Simulation summary

## In2GaAs3 [Imm2]
PET-OMat-S (machine-learned potential) results
remark: without LO-TO splitting
maximum zone-center phonon frequency (no LO-TO splitting): 233 cm-1

## SnMgN2 [P3m1], (0001)-plane biaxial strain: -2%
WC results
remark: without LO-TO splitting
maximum zone-center phonon frequency (no LO-TO splitting): 661 cm-1

## Be2AsI [P3m1]
PET-OMat-S+D3(BJ) (machine-learned potential) results
remark: without LO-TO splitting
maximum zone-center phonon frequency (no LO-TO splitting): 613 cm-1

## Sc2InGaSe6 [P-3m1]
SevenNet-l3i5 (machine-learned potential) results
remark: without LO-TO splitting
maximum zone-center phonon frequency (no LO-TO splitting): 271 cm-1